Calculated properties

TiMo5Ge2 in P-4m2, tetragonal, neutral antisite germanium on the molybdenum sublattice (next to 2 Ti), supercell size: 32 atoms
functional: GGA-PBEsol
density of states within about 0.4 eV of the Fermi level: 0.511 states/eV per atom

Sc3SeS2 in C2/m
functional: MS0
density of states within about 0.4 eV of the Fermi level: 0.524 states/eV per atom

WPtCu in P4/nmm, neutral Pt vacancy, 54-atom cell
functional: GGA-PBEsol
density of states within about 0.4 eV of the Fermi level: 0.421 states/eV per atom

SrSc2FeO6 in R-3, rhombohedral, ruthenium atom occupying an iron lattice site, substituted fraction x = 1/4
functional: r2SCAN+rVV10
density of states within about 0.4 eV of the Fermi level: 0.133 states/eV per atom
spin polarisation near the Fermi level: 92.69 %
net spin moment of the cell: 16 μB
largest spin moment on one atom: 3.589 μB